Computed values

Within GGA-PBE, Heusler LuCu₂In is found to have an electronic density of states near the Fermi level (within about 0.2 eV) of 0.355 states/eV per atom and a mean Fermi speed of 7.221 10⁵ m/s.
HfTaC₂ (112̄0) [R3̄m] (4.8 Å thick film) was studied in r²SCAN, where its electronic density of states near the Fermi level (within about 0.2 eV) equals 0.411 states/eV per atom.
Within r²SCAN+D3(BJ), an ultrathin sheet of ZnSiCS [R3m] (5 ML) is found to have an electronic density of states near the Fermi level (within about 0.2 eV) of 0.171 states/eV per atom.
alpha-Zr was studied in WC, where its electronic density of states near the Fermi level (within about 0.2 eV) equals 1.016 states/eV per atom.
The (10-10) surface of BiPd [P63/mmc] (11.2 Å film) was studied in GGA-PBE, where its electronic density of states near the Fermi level (within about 0.2 eV) equals 0.690 states/eV per atom.
A (001) film of MgAg2 (about 10 Å thick ({0001} on the underlying hexagonal axes), with Sn for the outermost Ag) was studied in GGA-PBEsol, where its electronic density of states near the Fermi level (within about 0.2 eV) equals 0.343 states/eV per atom.
B2 CoAl (1 1 0) (8.0 Å thick film) was studied in vdW-DF-cx, where its electronic density of states near the Fermi level (within about 0.2 eV) equals 0.710 states/eV per atom.
Within rVV10, rock-salt ZrC is found to have an electronic density of states near the Fermi level (within about 0.2 eV) of 0.151 states/eV per atom and a mean Fermi speed of 5.569 10⁵ m/s.
Within LDA, an ultrathin sheet of HfSeTe [P3m1] (5 ML) is found to have an electronic density of states near the Fermi level (within about 0.2 eV) of 0.211 states/eV per atom.
Within GGA-PBE, CoCu₃ (0 0 1) [C2/c] (7.0 Å thick film) is found to have an electronic density of states near the Fermi level (within about 0.2 eV) of 0.838 states/eV per atom, a spin polarization near the Fermi level of -63.15 % and a largest single-site spin moment (m_max) of 1.721 Bohr magnetons.
Within GGA-PBE, a (112̄0)-oriented slab of PtCu (~10 Å slab cut parallel to the {110} planes of the cubic parent structure) (remark: doubtful) is found to have an electronic density of states near the Fermi level (within about 0.2 eV) of 0.592 states/eV per atom.
Within r²SCAN, PtNiGeSi (0 1 0) [P2₁/m] (3.5 Å thick film) is found to have an electronic density of states near the Fermi level (within about 0.2 eV) of 0.329 states/eV per atom.